DFT results

[HISS] monoclinic Ba₂Sn₃O₈ (C2/m), +1.5% equibiaxial strain in (001): computed minimum direct band gap = 5.329 eV, strain energy = 3.204 meV/atom, direction-averaged in-plane stress σip (positive for tension) = 2.111 GPa
[SevenNet-0+D3(BJ) (machine-learned potential)] monoclinic HfSnGe₂O₈ (Cm): G_Hill = 55.41 GPa, Young's modulus (Voigt–Reuss–Hill average) = 149.5 GPa, Hill-averaged Poisson ratio = 0.349, vL (polycrystal) = 6.103 km/s, speed of sound (shear waves, polycrystal) = 2.938 km/s, Debye temperature ΘD from the average sound velocity = 426.0 K
[PBEsol] tetragonal CaMgAgAlS₄ (I4̄): static relative permittivity = 7.6
[r2SCAN+D3(BJ)] triclinic Y₂Se₂S (P1̄) (remark: doubtful): effective mass of electrons = 0.43 m₀
[PET-MAD-S 1.6 (machine-learned potential)] tetragonal Li₂BaBiP (I4mm): elastic modulus C44 = 34.15 GPa, Hill-averaged Poisson ratio = 0.168, vL (polycrystal) = 3.804 km/s, speed of sound (shear waves, polycrystal) = 2.403 km/s, Debye temperature ΘD from the average sound velocity = 271.4 K
[HSE06] hexagonal AgCuGa₂O₄ (P6̄m2), pressure: 3 GPa: a-axis lattice constant = 2.967 Å, c lattice constant = 11.86 Å, calculated density = 6.886 g cm⁻³, mean nearest-neighbour distance = 1.944 Å, shortest O–neighbor distance in the first coordination shell = 1.845 Å, maximum first-shell bond length around oxygen = 2.084 Å
[mBJ] KBaSb (P4/nmm) (remark: doubtful): effective mass of electrons = 1.20 m₀
[r2SCAN] Mg2PtCu (P4/mmm) (remark: doubtful): near-Fermi-level density of states (DOS, window half-width ≈ 0.2 eV) = 0.294 states/eV per atom, avg. Fermi velocity vF = 9.288 10⁵ m/s